First-principles data

| compound | system | method | remark | result |
|---|---|---|---|---|
| zincblende cadmium(II) telluride | sodium incorporated on the cadmium sublattice next to a vacancy on the tellurium sublattice (NaCd–VTe), charge +1, atom: Na with 3 Te at 2.95 Å, part of the defect | PBEsol ΔSCF on r2SCAN geometries | such values missed their lab check, which had only other elements | core-level Na 1s binding-energy shift (relative to Na on Cd's site at charge -1) 1.45 eV |
| elemental silicon-I | substitutional platinum dopant next to a sodium interstitial (Pt_Si–Na_i), charge -1, atom: Na with 9 Si at 2.51 to 2.85 Å and 1 Pt at 2.67 Å, part of the defect | r2SCAN ΔSCF | such values missed their lab check, which had only other elements; the ground state's spin is unsure; one k-point can split like atoms by about 0.3 eV | core-level Na 1s binding-energy shift (relative to interstitial Na at charge +1) -0.86 eV; initial-state part of the Na 1s shift (relative to interstitial Na at charge +1) -0.85 eV; final-state (screening) part of the Na 1s shift (relative to interstitial Na at charge +1) -0.01 eV |